formula  space group  case  functional  remark  Seebeck coefficient at 900 K (doping 1e+18 per cm³) [μV/K]  Seebeck coefficient at 900 K (doping 1e+19 per cm³) [μV/K]  Seebeck coefficient at 900 K (doping 1e+20 per cm³) [μV/K]  Seebeck coefficient at 900 K (doping 1e+21 per cm³) [μV/K]
Bi4 Ca1 S7  #8  electrons as charge carriers  r²SCAN + SOC  The undoped crystal's own electrons and holes change the coefficient by 10 μV/K or more up to 10¹⁸ per cm³ at 900 K, and the second set's often at heavier doping and lower temperature too. Those values hang on the gap, and on giving electrons and holes the same relaxation time. r2SCAN usually makes a gap too narrow. HSE06 gives these bands a gap of 1.00 eV  -376  -328  -146  -51
cubic nickel diphosphide  -  electrons as charge carriers  r²SCAN + SOC  The undoped crystal's own electrons and holes change the coefficient by 10 μV/K or more up to 10²⁰ per cm³ at 300 K, up to 10²¹ at 600 K and up to 10²¹ at 900 K, and the second set's often at heavier doping and lower temperature too. Those values, of which some even have their sign reversed, hang on the overlap, and on giving electrons and holes the same relaxation time. r2SCAN can close a real gap. HSE06 gives these bands no gap  101  99  83  -80